First-principles data

Fe2P2O7 (010) [P21/c] (14.7 Å film) was studied in r2SCAN, where its EA equals 3.55 eV. Bi substituting for As in Ra2HgAs2 [P4/mbm] (1 in 12) was studied in HSE06, where its electronic DOS in a window of about ±0.4 eV centered on the Fermi energy equals 0.261 states/eV per atom.